Computed values

With ωB97X-D3(BJ), we obtain for the gas-phase protolysis MoCl4 + CH3CH2OH → Mo(CH3CH2O)Cl3 + HCl a reacting Mo-Cl bond length in reactant 1 of 2.22 Å, a MBO of the reacting Mo–Cl bond in reactant 1 of 1.12, a Hirshfeld charge q_Mo in reactant 1 of 0.61 e, a d(H–O) of the reacting bond in the second reactant of 0.96 Å and a Mayer bond order (MBO) of the reactive H–O bond in the second reactant of 0.98.